Computed values

We ran HSE06 (relaxed in HSE06) + transition-state theory with r2SCAN prefactors on interstitial H in a-InGaZnO₄ cooled at a rate of 3 K ps⁻¹ (S7 (168-atom structural model)) (remark: a learned potential made the glass; the activation energy is too high, to judge by measurements) and found that its log₁₀ Dq (cm² s⁻¹), q = +1, at 100 °C is -14.9, its log₁₀ Dq (cm² s⁻¹), q = +1, at 200 °C is -12.0, its log₁₀ Dq (cm² s⁻¹), q = +1, at 300 °C is -10.2 and its log₁₀ Dq (cm² s⁻¹), q = +1, at 400 °C is -8.9.